First-principles data

Task: estimate the r2SCAN meta-GGA result for the (H<sub>i</sub> + Y<sub>Hf</sub>) complex in hafnon (HfSiO<sub>4</sub>).
Answer: ε(2-/0) − E<sub>v</sub> 4.23 eV